DFT results

r²SCAN-D4 run on ATO-type SiGeO₄ containing 12 bridging CF₂ groups finished: stiffness under even strain = 41.8 GPa, density = 2.90 g/cm³